Computed values

When a neutral Ni vacancy in L11 NiCu in R-3m (32-atom cell) is calculated with PBEsol (remark: doubtful: the cells may be in different spin or electronic states, so their differences needn't come from the stated change), the spin polarization near the Fermi level is -17.69 %, the net μ_spin per cell is 2.557 μ_B and the max. atomic spin moment ms is 0.227 μ_B.
When monoclinic Cs3P2Br7Cl2 in Cm, monoclinic is calculated with PBEsol, the direction-averaged hole mass mh (harmonic mean) is 1.049 m_e and the ΔH_mix relative to Cs3P2Cl9 (P-3m1) and Cs3P2Br9 (P-3m1) is 3.716 meV atom⁻¹.
We ran PBEsol on a neutral copper vacancy defect in tetragonal KCu4Se3 in P4/mmm, tetragonal (32-atom cell) and found that its electronic density of states near the Fermi level (within about 0.4 eV) is 0.523 states/eV per atom.
When the trigonal HfWN2 (10-10) surface in P-3m1, trigonal (10.1 Å film) is calculated with PBE (remark: doubtful: it includes the strain energy of another functional's geometry), the surface energy per unit area is 0.12 J/m2.
When a sheet of WMoSe4 in Pmma (4 layers) is calculated with PBE+D3(BJ), the direction-averaged hole mass mh (harmonic mean) is 0.857 m_e.
When a two-dimensional structure of SnPtSe3S is calculated with PBE (remark: doubtful: it includes the strain energy of another functional's geometry), the mixing energy relative to isostructural SnPtS4 and SnPtSe4 sheets is 11.32 meV atom⁻¹.
When monoclinic ZrGe3O8 in P2/m, monoclinic is calculated with PBE0@PBE, the calculated Eg is 4.00 eV.
When the (11-20) surface of TiNbCN in R3m (6.2 Å film) is calculated with PBE, the surface energy per unit area is 2.82 J/m2.
We ran MACE-MPA-0+D3(BJ) (machine-learned potential) on neutral arsenic on the boron site (next to 6 B) in rhombohedral B6As in R-3m, rhombohedral (56-atom cell, As-rich) and found that its formation enthalpy is 1.93 eV.
We ran PBE+D3 on a substitutional gallium impurity at the zinc site in monoclinic MgZnCl4 in C2/m, monoclinic (16.7% Ga) and found that its net μ_spin per cell is 1 μ_B and its max. atomic spin moment ms is 0.340 μ_B.
We ran r2SCAN on neutral oxygen at an interstitial site in P-Ti3AlC (40-atom cell, from the pure elements) and found that its formation enthalpy is -4.38 eV.
When the (0001) surface of α-quartz GeO2 in P3221 (5.7 Å film) is calculated with HSEsol, the calculated min. direct gap is 3.858 eV. In the lab, bulk GeO2 (hexagonal, quartz type, P3121) shows a band gap of 6.6 eV.
When a neutral hafnium vacancy defect in trigonal HfZr2S6 in P-3m1, trigonal (36-atom cell) is calculated with PBEsol, the average outward displacement of the defect's nearest neighbors is -0.146 Å and the maximum atomic displacement in the host lattice is 1.582 Å.
When the (11-20) surface of In2GaAl2P5 in R3m (4.0 Å film) is calculated with PBEsol, the surface energy per unit area is 0.65 J/m2.
When the orthorhombic TaNbCS (010) surface in Imm2, orthorhombic (6.3 Å film) is calculated with PBEsol, the surface energy per unit area is 2.53 J/m2.
When LuAuGe in P63mc is calculated with PBE, the formation energy per atom is -0.75 eV atom⁻¹.
When a two-dimensional structure of W2ReMoO8 is calculated with rev-vdW-DF2, the work function Φ is 5.13 eV.
When a neutral Hf-on-Ti antisite (site 2 of 2) in HfTi2WSi8 in Pm (24-atom cell, from the pure elements) is calculated with PBEsol (remark: doubtful: it includes the strain energy of another functional's geometry), the formation enthalpy is 0.20 eV.
We ran PBE+D3(BJ) on a neutral Sn-on-Cu antisite in SnCuO2 in P4mm (32-atom cell) and found that its average outward displacement of the defect's nearest neighbors is 0.003 Å and its maximum atomic displacement in the host lattice is 0.262 Å.
When cubic BaPbAlTaO6 in F-43m, cubic is calculated with revPBE, the Hill-averaged shear modulus GH is 86.05 GPa, the aggregate Young's modulus Y (VRH) is 218.2 GPa, the max. Γ phonon freq. (computed cell) is 757.4 cm-1, the ΔH_mix relative to Ba2AlTaO6 (Fm-3m) and Pb2AlTaO6 (Fm-3m) is 0.621 meV atom⁻¹, the isotropic Poisson ratio (VRH) is 0.268 and the polycrystalline longitudinal sound velocity is 5.705 km s⁻¹.
When a (101) film of LiMgN (about 12 Å thick, with K for the outermost Li) is calculated with PBEsol, the electron affinity (EA) is 1.44 eV.
We ran SevenNet-0 (machine-learned potential) on a neutral Ba interstitial in Ba2As2Se5 in P21 (36-atom cell, from the pure elements) and found that its formation enthalpy is -2.49 eV.
We ran PBE0@PBE on the orthorhombic SiGe (100) surface in Ama2, orthorhombic (3.9 Å film, hydrogen-capped) and found that its calculated min. direct gap is 3.485 eV.
We ran HSE06@PBE on the trigonal InGaPAs (11-20) surface in P3m1, trigonal (8.3 Å film) and found that its ionisation energy is 5.63 eV.